Calculated properties

According to r2SCAN+rVV10, C₄H₉FNO₃P [P2₁2₁2₁] has a dNN(H–N) of 1.03 Å, a dNN(C–H) of 1.09 Å, a dNN(C–F) of 1.42 Å, a dNN(C–O) of 1.44 Å and a dNN(P–O) of 1.50 Å.
At the r2SCAN+rVV10 level, Sr₈Ag₂P [C2/m] shows an Ag–Ag nearest-neighbor distance of 2.87 Å, a dNN(Sr–P) of 2.94 Å and a dNN(Sr–Ag) of 3.19 Å.
According to r2SCAN, LiEu₂Si₃ [C2/m] has a Si–Si nearest-neighbor distance of 2.34 Å, a dNN(Li–Si) of 2.53 Å, a dNN(Li–Eu) of 3.06 Å and a dNN(Eu–Si) of 3.14 Å.
At the r2SCAN level, Na₂Cu₂SnS₄ [C2/m] shows a dNN(Cu–S) of 2.30 Å, a dNN(Sn–S) of 2.58 Å and a dNN(Na–S) of 2.86 Å.
According to r2SCAN+rVV10, TbBr2Cl [C2/m] has a dNN(Tb–Cl) of 2.65 Å and a dNN(Tb–Br) of 2.80 Å.
According to r2SCAN, RaBiPtO6 [P312] has a dNN(Pt–O) of 1.98 Å, a dNN(Bi–O) of 2.13 Å and a dNN(Ra–O) of 2.77 Å.
According to r2SCAN, MgCoRuP₂ [I-4m2] has a P–P nearest-neighbor distance of 2.22 Å, a dNN(Co–P) of 2.27 Å, a dNN(Ru–P) of 2.27 Å and a dNN(Mg–P) of 2.95 Å.
According to r2SCAN+U, K₂CeYO₄ [P2/m] has a dNN(Y–O) of 2.31 Å, a dNN(Ce–O) of 2.40 Å and a dNN(K–O) of 2.78 Å.
According to r2SCAN, AgHgVO₄ [C2] has a dNN(V–O) of 1.68 Å, a dNN(Hg–O) of 2.03 Å and a dNN(Ag–O) of 2.31 Å.
According to r2SCAN, Pd7In3 [C2/m] has a dNN(Pd–In) of 2.69 Å.
According to r2SCAN, ScCu₈In₃ [R3m] has a Cu–Cu nearest-neighbor distance of 2.48 Å, a dNN(Cu–In) of 2.90 Å and a dNN(Sc–Cu) of 2.91 Å.
According to r2SCAN+U+rVV10, Cs₂MnCl₅ [I4mm] has a dNN(Mn–Cl) of 2.30 Å and a dNN(Cs–Cl) of 3.55 Å.
According to r2SCAN, Sc₆ZnAl₅ [Cmmm] has a dNN(Sc–Zn) of 2.88 Å and a dNN(Sc–Al) of 2.90 Å.
According to r2SCAN+rVV10, Y₄BiP₂ [Cmcm] has a dNN(Y–P) of 2.72 Å and a dNN(Y–Bi) of 3.09 Å.
According to r2SCAN, MnNiAu [Imm2] has a dNN(Mn–Ni) of 2.55 Å and a dNN(Ni–Au) of 2.70 Å.
At the r2SCAN level, Ba2Fe3B5 [C2] shows a B–B nearest-neighbor distance of 1.63 Å, a dNN(Fe–B) of 1.99 Å and a dNN(Ba–B) of 2.76 Å.
According to r2SCAN, TiMoRe [Cmcm] has a dNN(Mo–Re) of 2.65 Å and a dNN(Ti–Re) of 2.69 Å.
At the r2SCAN level, YRhGe₂ [R-3m] shows a dNN(Rh–Ge) of 2.53 Å and a dNN(Y–Ge) of 2.94 Å.
At the r2SCAN level, SrGa₂P₂ [P2/m] shows a Ga–Ga nearest-neighbor distance of 2.40 Å, a dNN(Ga–P) of 2.41 Å and a dNN(Sr–P) of 2.99 Å.
According to r2SCAN+rVV10, AgSe2Br6 [P-1] has a dNN(Se–Br) of 2.32 Å and a dNN(Ag–Br) of 2.60 Å.
At the r2SCAN level, Ba₂BiPaO₆ [Fm-3m] shows a dNN(Pa–O) of 2.16 Å, a dNN(Bi–O) of 2.31 Å and a dNN(Ba–O) of 3.16 Å.
According to r2SCAN+rVV10, CuSc₅Te₈ [F-43m] has a dNN(Cu–Te) of 2.60 Å and a dNN(Sc–Te) of 2.76 Å.
At the r2SCAN+U level, A-site-ordered perovskite HoCu₃Fe₄O₁₂ [Im-3] shows a dNN(Cu–O) of 1.87 Å, a dNN(Fe–O) of 1.99 Å and a dNN(Ho–O) of 2.56 Å.
At the r2SCAN+rVV10 level, Rb₄In₂S₅ [P-1] shows a dNN(In–S) of 2.39 Å and a dNN(Rb–S) of 3.14 Å.